Calculated properties

compound & system & theory & remark & Fermi level above the amorphous Al$_{2}$O$_{3}$ VBM at which charge states -1 and -2 have equal formation energy [eV] \\
\hline
near-interface oxygen vacancy in a-Al$_{2}$O$_{3}$/a-SiO$_{2}$ & 2.6 Å into the a-Al$_{2}$O$_{3}$ from interface 1 & HISS & one site in one model; a metastable level in HSE06; the glass itself may hold the carrier; the same calculation in HSE06 missed its lab check & 5.84 \\